## amorphous phase of La₂Si₂O₇, one triplet O2 molecule
r2SCAN on r2SCAN+rVV10 geometries results
remark: not checked against measurements; a learned potential made the glass; the search can miss sites where the gas takes an electron or reacts
E_sol (most stable site, vs. free gas, < 0 if bound, median of 5 cells): 0.41 eV